With HSE06 hybrid DFT, we obtain for Bi_{Ge} in Cu₂Pd₆Ge in No. 12 (on 1 of 4 sublattice sites) a density of states within about 0.4 eV of the Fermi level of 0.329 states/eV per atom.
Calculations on MgRhGa in P31m with OFR2 yield a density of states within about 0.4 eV of the Fermi level of 0.401 states/eV per atom.
Calculations on CoRu₂Cr in No. 123 with r2SCAN meta-GGA (remark: doubtful) yield a density of states within about 0.4 eV of the Fermi level of 0.985 states/eV per atom, a spin polarisation near the Fermi level of -16.53 % and a largest spin moment on one atom of 2.681 μB.
Calculations on Cd substituting for In in In2Se in P63/mmc (1 in 16) with DFT-LDA yield a density of states within about 0.4 eV of the Fermi level of 0.245 states/eV per atom.
Calculations on MoTi₄C₅ in No. 166 with GGA-PBEsol yield a density of states within about 0.4 eV of the Fermi level of 0.269 states/eV per atom, a shear modulus (Hill average) of 204.3 GPa, a Young's modulus (Hill average) of 495.4 GPa, an elastic constant C11 of 558.9 GPa, an elastic constant C12 of 139.4 GPa and an elastic constant C13 of 164.2 GPa.
Calculations on Hf substituting for Y in Y2IrNi in Fm-3m (1 in 16) with r2SCAN meta-GGA yield a density of states within about 0.4 eV of the Fermi level of 0.544 states/eV per atom.
Calculations on V_{Ta}⁰ (5-fold site) in TiTa₂C₂Si in No. 107 (calculated in a cell of 30 atoms) with SCAN+rVV10 yield a density of states within about 0.4 eV of the Fermi level of 0.354 states/eV per atom.
Calculations on Gaᵢ⁰ in Sn₃GaIn₁₂ in No. 123 (calculated in a cell of 32 atoms) with r2SCAN meta-GGA yield a density of states within about 0.4 eV of the Fermi level of 0.473 states/eV per atom.
Calculations on As_{S} (site 2 of 6) in SnMo₃S₆Se₂ in No. 156 (on 1 of 18 sublattice sites) with MS-B86bl yield a density of states within about 0.4 eV of the Fermi level of 0.140 states/eV per atom.
With HSE06 hybrid DFT, we obtain for Zn_{Ag} (site 2 of 6) in Al₅Ag₃ in No. 156 (doped with 16.7% zinc) (remark: doubtful: the k-mesh, or the interpolation on it, may be too coarse) a density of states within about 0.4 eV of the Fermi level of 0.287 states/eV per atom.
With r2SCAN meta-GGA, we obtain for Hf4Zr2CO2 in C2/m a density of states within about 0.4 eV of the Fermi level of 0.662 states/eV per atom, a shear modulus (Hill average) of 79.17 GPa, a Young's modulus (Hill average) of 206.4 GPa, an energy of mixing from Zr6CO2 and Hf6CO2 in the P-31m structure of -0.883 meV/atom, a Poisson's ratio (Hill average) of 0.304 and a longitudinal speed of sound in a polycrystal of 5.056 km/s.
With rVV10, we obtain for 1T-PdSe₂ a density of states within about 0.4 eV of the Fermi level of 0.433 states/eV per atom.